{"compound": "YScGaN3", "space_group": "#156", "method": "MACE-MPA-0 (machine-learned potential)", "heat of formation [eV/atom]": -1.18}